## YAl2BN4 in Cm, No. 8, at 6 GPa
r2SCAN results
length of lattice vector a: 10.93 Å
unit-cell parameter b: 2.946 Å
unit cell dimension c: 4.745 Å
crystal density: 4.572 g/cc
nearest-neighbor distance averaged over all atoms: 1.795 Å
mean Y-site bond distance (CN = 3): 2.277 Å